r2SCAN predicts that an In atom (bonded to 5 O; 2.77 Å from the defect) at interstitial H (charge -1; as a hydroxyl; nearest metals Zn at 2.6 Å, In at 2.8 Å, In at 2.8 Å, Zn at 2.9 Å and Zn at 3.1 Å) in low-density a-InGaZnO$_4$ (ρ = 4.75 g/cm³) (remark: not checked against measurements; a learned potential made the glass; it may ionize in a larger cell; metals trap two of the electrons, and in HSE06 such forms are almost never as stable as charge +1; without the cell's charged background, about 0.2 eV higher per unit of positive charge; with the core hole its sign may differ) has an initial-state contribution to the In 1s binding energy shift from the average over In atoms in the defect-free film of -0.34 eV and a defect-induced initial-state shift in the In 1s binding energy of the same atom of 0.04 eV.